Computed values

With LAK on r²SCAN geometries, we obtain for an In atom (neighbours O at 2.11, 2.12, 2.15, 2.22, 2.24 and 2.42 Å; nearest metal Zn at 2.93 Å; 4.68 Å from the defect) at an O vacancy (charge +1; the missing O was bonded to 1 Ga and 3 Zn; nearest metals Ga at 1.9 Å, Zn at 2.1 Å, Zn at 2.8 Å, Zn at 3.1 Å and Ga at 3.3 Å) in InGaZnO4 (amorphous, quench rate = 3 K/ps) (remark: a learned potential made the glass; it may ionize in a larger cell; this form is never the stable one in HSE06) a s contribution to the local spin moment in the PAW sphere of 0.002 electrons, an atomic p spin population (PAW sphere) of 0.001 electrons and a spin-up minus spin-down d occupation in the atom's PAW sphere of 0.000 electrons.